DFT results

## MgHf2Sn in P4/mmm
vdW-DF-C09 results
electronic density of states near the Fermi level (within about 0.2 eV): 0.778 states/eV per atom
mean magnitude of the group velocity on the Fermi surface: 4.372 10⁵ m/s

## SiGe3 in #160
rev-vdW-DF2 results
cell volume per atom: 23 A^3/atom

## LuIr2Al3 in #191
DFT (PBEsol) results
room-temperature resistivity: 19 uOhm cm

## In3Ga4P6As in #160, keeping the In3Al4P6As lattice
r2SCAN meta-GGA results
mean NN distance: 2.414 angstrom
mean distance between the gallium site and the 4 closest atoms: 2.421 angstrom